DFT results

| formula | space group | system | theory | result |
|---|---|---|---|---|
| ZnAuSb | P63mc | - | WC | density of states within about 0.2 eV of the Fermi level 0.383 states/eV per atom |
| rhombohedral Mg₂Zn₃S₂Te₃ | R3m, #160 | ε = -3% along [1-100], all other strain components zero | DFT-PBEsol | electron effective mass 0.18 electron masses |